Calculated properties

Q: What does DFT-r2SCAN give for an O atom (bonded to 2 In and 1 Zn; 3.16 Å from the defect) at an O vacancy (charge 0; the missing O was bonded to 2 In and 1 Ga; nearest metals In at 1.7 Å, In at 2.1 Å, Ga at 2.4 Å, Ga at 3.1 Å and Ga at 3.4 Å) in amorphous InGaZnO4 (cooled at 270 K/ps) (remark: such values missed their lab check; a learned potential made the glass; the structure isn't a minimum in HSE06)?
A: The ¹⁷O quadrupolar coupling constant C_Q is 5.53 MHz and the quadrupolar asymmetry is 0.39.